## Al2 In1 N3 [#8], biaxially strained by -2.4% in the (010) plane
MACE-MPA-0 (machine-learned potential) results
energy relative to the unstrained cell: 15.11 meV/atom
mean in-plane stress, positive in tension: -8.123 GPa

## Au1 O2 Pb1 [#194], [0001] axis strained uniaxially by -1.6%
PET-MAD-S 1.6 (machine-learned potential) results
volume: 18.1 Å³/atom

## ordered InTe₀.₂₅Se₀.₅S₀.₂₅ [#156]
PBE+D3(BJ) results
volume: 29.9 Å³/atom

## Cs1 O6 Ti2 Y1 [#123], at 7.5 gigapascals
DFT-PBE results
lattice constant a: 3.933 Å
lattice constant c: 7.722 Å
density: 5.749 g/cm³
mean distance to the nearest neighbour: 2.092 Å
shortest distance from O to its first shell of neighbours: 1.896 Å
longest distance from O to its first shell of neighbours: 1.985 Å